Computed values

compound; case; functional; remark; a-axis Born effective charge averaged over the Na atoms [e]; mean Na BEC along b [e]; mean Na Born charge Z* parallel to the c axis [e]; a-axis Born effective charge averaged over the Ta atoms [e]; mean Ta BEC along b [e]; mean Ta Born charge Z* parallel to the c axis [e]
perovskite polymorph of NaTaO3; (001) film at -1% biaxial strain, space group Pnma, pseudocubic axes a ≤ b; PBEsol on r2SCAN+rVV10 geometries; not checked against measurements; 1.07; 1.07; 1.08; 8.28; 8.28; 8.29